Calculated properties

Ta2O5 (Pmmn, orthorhombic) | GW (G0W0 from r2SCAN) | calculated band gap: 4.2 eV; vs expt.: Ta2O5 (phase not stated): band gap 3.9 eV
BaPt2SbAs (P21/m, monoclinic) | r²SCAN | calculated band gap: 0.0 eV
Na2Er2O(BO3)2 (P21/c, monoclinic) | HSE06 (remark: 4f levels left out) | calculated band gap: 6.2 eV
CaLaMg4 (F-43m, cubic) | r²SCAN | calculated band gap: 0.0 eV
Be(NH3)4Cl2 (Pna21, orthorhombic) | HSE06 | calculated band gap: 6.3 eV
Y4FeB14 (P4/mnc, tetragonal) | r²SCAN | calculated band gap: 0.0 eV
LiTlRuBr6 (P312, trigonal) | HSE06 | calculated band gap: 1.1 eV
LiScSnF6 (P312, trigonal) | HSE06 | calculated band gap: 5.7 eV